When In4SnSb2Se [I-42m] is calculated with HSE06, the ΔEf is -0.25 eV atom⁻¹.
We ran PBEsol on Pb2 Se1 Te1 [#74] and found that its ΔEf is -0.44 eV atom⁻¹.
We ran PET-OMAD-S (machine-learned potential) on HgGeZn2Te4 [C2/m] and found that its ΔEf is -0.12 eV atom⁻¹.
We ran PBEsol on As1 Hf6 P2 [#189] and found that its ΔEf is -0.90 eV atom⁻¹.